Computed values

Within DFT-r2SCAN, orthorhombic Ca₃Al₂Ge₃ (No. 63) is found to have a N(EF) of 0.053 per eV per atom.

Within DFT-r2SCAN, tetragonal Sr₂Ir₃ZnGa₄ (No. 115) is found to have a N(EF) of 0.45 per eV per atom.

La2Ni4CuP3 (P-4m2) was studied in DFT-r2SCAN, where its N(EF) equals 0.48 per eV per atom.

Within DFT-r2SCAN, Ti4AuGeC2 (P-6m2) is found to have a N(EF) of 0.59 per eV per atom.

orthorhombic Ti₅Ni₆Zn (No. 71) was studied in DFT-r2SCAN, where its N(EF) equals 0.87 per eV per atom.

TiV2Rh5 (Pbam) was studied in DFT-r2SCAN, where its N(EF) equals 0.89 per eV per atom.

orthorhombic Ca₃RhPd (No. 69) was studied in DFT-r2SCAN, where its N(EF) equals 0.41 per eV per atom.

monoclinic Pd₂Cu₅Au₅ (No. 12) was studied in DFT-r2SCAN, where its N(EF) equals 0.27 per eV per atom.

Within DFT-r2SCAN, monoclinic Ag₃Ga₈Al₂ (No. 12) is found to have a N(EF) of 0.32 per eV per atom.

Within DFT-r2SCAN, orthorhombic La₃Mg₄Ni₄ (No. 71) is found to have a N(EF) of 0.56 per eV per atom.

Within DFT-r2SCAN, orthorhombic La₂Co₅Ga₄ (No. 69) is found to have a N(EF) of 0.34 per eV per atom.

tetragonal Ca₂Rh₃CuAs₄ (No. 115) was studied in DFT-r2SCAN, where its N(EF) equals 0.55 per eV per atom.

rhombohedral Sc₄Ni₂PtCu (No. 166) was studied in DFT-r2SCAN, where its N(EF) equals 0.55 per eV per atom.

tetragonal Sc₂Ni₂Pt (No. 127) was studied in DFT-r2SCAN, where its N(EF) equals 0.60 per eV per atom.

Within DFT-r2SCAN, orthorhombic YV₂Fe₁₀ (No. 71) is found to have a N(EF) of 0.53 per eV per atom.

Within DFT-r2SCAN, Sc2Al3 (Fdd2) is found to have a N(EF) of 0.72 per eV per atom.

orthorhombic V₁₂AuGe₃ (No. 47) was studied in DFT-r2SCAN, where its N(EF) equals 0.94 per eV per atom.

triclinic Ni₁₃As₂ (No. 2) was studied in DFT-r2SCAN, where its N(EF) equals 1.12 per eV per atom.

Within DFT-r2SCAN, monoclinic CaMn₃P₂ (No. 12) is found to have a N(EF) of 0.28 per eV per atom.

rhombohedral Cu₃Cr₄S₈ (No. 160) was studied in DFT-r2SCAN, where its N(EF) equals 0.35 per eV per atom.

MgCoSn (Pnma) was studied in DFT-r2SCAN, where its N(EF) equals 0.28 per eV per atom.

Within DFT-r2SCAN, monoclinic TiPd₈Al₂ (No. 12) is found to have a N(EF) of 0.49 per eV per atom.

Within DFT-r2SCAN, Y3Mg3Ag2Ga (P-62m) is found to have a N(EF) of 0.65 per eV per atom.

tetragonal LaMg₂SnN (No. 123) was studied in DFT-r2SCAN, where its N(EF) equals 0.066 per eV per atom.